{"compound": "FeSi (iron monosilicide)", "space_group": "P2₁/c", "system": "+1.6% uniaxial strain along [100]", "method": "DFT-r2SCAN", "N(E) within ~0.2 eV of EF [states/eV per atom]": 0.522, "spin polarization near the Fermi level [%]": -82.40, "maximum spin magnetic moment on a single atom [μB]": 1.121, "strain-induced change in total energy [meV per atom]": 3.179, "applied uniaxial stress (σ > 0 for tension) [GPa]": 5.739}
{"compound": "Ti₂Se₃", "space_group": "R3̄m", "system": "-1% uniaxial strain along [11-20]", "method": "optB88-vdW", "N(E) within ~0.2 eV of EF [states/eV per atom]": 1.113, "strain-induced change in total energy [meV per atom]": 0.685, "applied uniaxial stress (σ > 0 for tension) [GPa]": -0.888}
{"compound": "FeNi3S4", "space_group": "P-43m", "system": "+3% biaxial strain in the (001) plane, other dimensions held", "method": "DFT-r2SCAN", "N(E) within ~0.2 eV of EF [states/eV per atom]": 0.531, "spin polarization near the Fermi level [%]": 54.81, "maximum spin magnetic moment on a single atom [μB]": 2.077}
{"compound": "RhSn2", "space_group": "Fm-3m", "method": "DFT-r2SCAN", "N(E) within ~0.2 eV of EF [states/eV per atom]": 0.375, "average band velocity magnitude at EF [10⁵ m/s]": 8.586, "G_VRH [GPa]": 33.93, "E_VRH [GPa]": 92.60, "second-order elastic constant C11 [GPa]": 163.0, "second-order elastic constant C12 [GPa]": 89.47}
{"compound": "Hf₃NiO", "space_group": "Cmcm", "system": "on the lattice of Hf3NiN", "method": "DFT-PBEsol", "N(E) within ~0.2 eV of EF [states/eV per atom]": 0.665, "G_VRH [GPa]": 84.98, "E_VRH [GPa]": 220.0, "VRH Poisson's ratio": 0.294, "vL (polycrystal) [km s⁻¹]": 4.672, "S-wave velocity of the polycrystalline material [km s⁻¹]": 2.521}
{"compound": "Hf₂Rh₃", "space_group": "I4/mmm", "method": "DFT-r2SCAN", "N(E) within ~0.2 eV of EF [states/eV per atom]": 0.577}
{"compound": "Mg₃Sc₂Co₂", "space_group": "C2/m", "system": "-1.6% uniaxial strain along [001]", "method": "DFT-PBEsol", "N(E) within ~0.2 eV of EF [states/eV per atom]": 0.702, "strain-induced change in total energy [meV per atom]": 0.627, "applied uniaxial stress (σ > 0 for tension) [GPa]": -0.772}
{"compound": "6R-tantalum disulfide", "system": "+2.4% shear strain between [11-20] and [0001]", "method": "r²SCAN+D3(BJ)", "N(E) within ~0.2 eV of EF [states/eV per atom]": 0.563, "strain-induced change in total energy [meV per atom]": 0.546, "σ_shear [GPa]": 0.388}
{"compound": "Sr2ZrNbO6", "space_group": "C2/m", "method": "optB88-vdW", "N(E) within ~0.2 eV of EF [states/eV per atom]": 0.249}
{"compound": "Pt2CuAl", "space_group": "P2/m", "system": "+2% uniaxial strain along [001]", "method": "DFT-r2SCAN", "N(E) within ~0.2 eV of EF [states/eV per atom]": 0.447, "average band velocity magnitude at EF [10⁵ m/s]": 5.536, "strain-induced change in total energy [meV per atom]": 2.153, "applied uniaxial stress (σ > 0 for tension) [GPa]": 2.603}
{"compound": "VS₂ (vanadium disulfide)", "space_group": "R3m", "system": "at 0.5 GPa", "method": "DFT-r2SCAN", "N(E) within ~0.2 eV of EF [states/eV per atom]": 0.246, "average band velocity magnitude at EF [10⁵ m/s]": 1.490, "spin polarization near the Fermi level [%]": -71.24, "maximum spin magnetic moment on a single atom [μB]": 1.005}
{"compound": "Fe₂PtAl₃", "space_group": "P4/mmm", "system": "+2% uniaxial strain along [100]", "method": "SOGGA", "N(E) within ~0.2 eV of EF [states/eV per atom]": 0.706, "spin polarization near the Fermi level [%]": -45.06, "maximum spin magnetic moment on a single atom [μB]": 0.306, "strain-induced change in total energy [meV per atom]": 1.502, "applied uniaxial stress (σ > 0 for tension) [GPa]": 2.088}
{"compound": "MnFe5Pd2", "space_group": "Pmmm", "system": "-2% biaxial strain in the (001) plane", "method": "DFT-PBEsol", "N(E) within ~0.2 eV of EF [states/eV per atom]": 0.873, "spin polarization near the Fermi level [%]": -42.77, "maximum spin magnetic moment on a single atom [μB]": 3.324, "strain-induced change in total energy [meV per atom]": 3.275, "avg. in-plane stress (+ = tension) [GPa]": -1.496}
{"compound": "AgInSeTe", "space_group": "R3m", "system": "+2.4% biaxial strain in the (0001) plane, other dimensions held", "method": "LAK", "N(E) within ~0.2 eV of EF [states/eV per atom]": 0.248}
{"compound": "CaCu₄In", "space_group": "F4̄3m", "method": "MS1", "N(E) within ~0.2 eV of EF [states/eV per atom]": 0.458}
{"compound": "LaTa₂Ge₂", "space_group": "I4/mmm", "method": "DFT-r2SCAN", "N(E) within ~0.2 eV of EF [states/eV per atom]": 0.298}
{"compound": "Pt6NiBi", "space_group": "P4/mmm", "method": "DFT (LDA)", "N(E) within ~0.2 eV of EF [states/eV per atom]": 1.440, "spin polarization near the Fermi level [%]": -44.81, "maximum spin magnetic moment on a single atom [μB]": 0.713}
{"compound": "Ti₂Nb₂Cu₃", "space_group": "P3m1", "method": "DFT-HSE06", "N(E) within ~0.2 eV of EF [states/eV per atom]": 0.831}
{"compound": "Ti2NbN3", "space_group": "Immm", "system": "-1% biaxial strain in the (010) plane", "method": "DFT-r2SCAN", "N(E) within ~0.2 eV of EF [states/eV per atom]": 0.415, "strain-induced change in total energy [meV per atom]": 4.941, "avg. in-plane stress (+ = tension) [GPa]": -7.791}
{"compound": "Si₅CSn₄", "space_group": "R3m", "system": "+1% biaxial strain in the (11-20) plane, other dimensions held", "method": "DFT-PBEsol", "N(E) within ~0.2 eV of EF [states/eV per atom]": 0.100, "strain-induced change in total energy [meV per atom]": 2.413, "avg. in-plane stress (+ = tension) [GPa]": 1.695}
{"compound": "Pb2MgZnS4", "space_group": "Pmmm", "method": "DFT-r2SCAN", "N(E) within ~0.2 eV of EF [states/eV per atom]": 0.113}
{"compound": "Ni6N", "space_group": "P-31m", "method": "DFT-r2SCAN", "N(E) within ~0.2 eV of EF [states/eV per atom]": 0.922}
{"compound": "SrIr₃Ga₂", "space_group": "P6/mmm", "system": "+3.38% shear strain between [1-100] and [11-20]", "method": "SG4", "remark": "doubtful", "N(E) within ~0.2 eV of EF [states/eV per atom]": 0.538}
{"compound": "BaAuSn", "space_group": "P-6m2", "method": "DFT-r2SCAN", "N(E) within ~0.2 eV of EF [states/eV per atom]": 0.451, "average band velocity magnitude at EF [10⁵ m/s]": 5.337}
{"compound": "Cr₂Hf₂C₃", "space_group": "C2/m", "method": "DFT-r2SCAN", "N(E) within ~0.2 eV of EF [states/eV per atom]": 0.579}
{"compound": "Co₂Al₃", "space_group": "P3̄m1", "method": "rMGGAC", "N(E) within ~0.2 eV of EF [states/eV per atom]": 0.780}
{"compound": "Ca₂PtAu", "space_group": "Amm2", "system": "+2.4% uniaxial strain along [100]", "method": "DFT-PBEsol", "N(E) within ~0.2 eV of EF [states/eV per atom]": 0.355, "average band velocity magnitude at EF [10⁵ m/s]": 6.773, "applied uniaxial stress (σ > 0 for tension) [GPa]": 1.449}
{"compound": "TiRhCu₂", "space_group": "I4/mmm", "system": "+1.5% uniaxial strain along [100]", "method": "BLYP", "N(E) within ~0.2 eV of EF [states/eV per atom]": 0.485, "average band velocity magnitude at EF [10⁵ m/s]": 3.472, "strain-induced change in total energy [meV per atom]": 0.898, "applied uniaxial stress (σ > 0 for tension) [GPa]": 1.444}
{"compound": "Cu₄Zn₅", "space_group": "I4/mmm", "system": "+2% biaxial strain in the (001) plane", "method": "SOGGA", "N(E) within ~0.2 eV of EF [states/eV per atom]": 0.238}
{"compound": "Co4PtFe", "space_group": "Pmm2", "method": "LAK", "N(E) within ~0.2 eV of EF [states/eV per atom]": 0.671, "spin polarization near the Fermi level [%]": -65.19, "maximum spin magnetic moment on a single atom [μB]": 3.083}
{"compound": "Mo₃Cr₂", "space_group": "P4/mmm", "system": "+2.4% uniaxial strain along [001]", "method": "DFT-r2SCAN", "N(E) within ~0.2 eV of EF [states/eV per atom]": 0.588, "strain-induced change in total energy [meV per atom]": 9.317, "applied uniaxial stress (σ > 0 for tension) [GPa]": 8.848}
{"compound": "Ag₆ZnGa", "space_group": "P6̄m2", "system": "at 6 GPa", "method": "DFT-PBEsol", "remark": "doubtful: the k-mesh, or the interpolation on it, may be too coarse", "N(E) within ~0.2 eV of EF [states/eV per atom]": 0.269}